Computed values

DFT-PBE predicts that GeSi3 (Fmm2, #42) has a volume per atom of 22 Å^3/atom. DFT-r2SCAN predicts that TaWN2 (P-6m2) has a heat of formation of -0.7 eV atom⁻¹.